| crystal | system | theory | remark | result |
|---|---|---|---|---|
| 4H-SiC | aluminum replacing silicon complexed with aluminum replacing silicon, 4H polytype, charge 0, spin 1, on the quasi-cubic site of Si and the quasi-cubic site of Si, about Cs symmetry, nucleus: C with 2 Si at 1.83 to 1.84 Å and 2 Al at 1.98 to 1.99 Å, with the most spin | HSE | the ground state is unsure; probably depends on the cell's size | A_iso(¹³C) 12.2 MHz; dipolar ¹³C hyperfine coupling constant T (A∥ = a_iso + 2T) 14.4 MHz; Voronoi spin population of the atom 0.363 electrons; local s-channel spin population (PAW-sphere projection) 0.010 electrons; p-orbital spin population in the atom's PAW sphere 0.206 electrons |
| diamond (C) | substitutional silver impurity, charge 0, spin 3/2, about Td symmetry, nucleus: C with 3 C at 1.49 Å and 1 Ag at 1.90 Å, 1.9 Å from the atom with the most spin, mean of 4 alike | PBEsol on HSE06 geometries | - | A_iso(¹³C) 10.3 MHz; dipolar ¹³C hyperfine coupling constant T (A∥ = a_iso + 2T) 15.0 MHz; Voronoi spin population of the atom 0.373 electrons |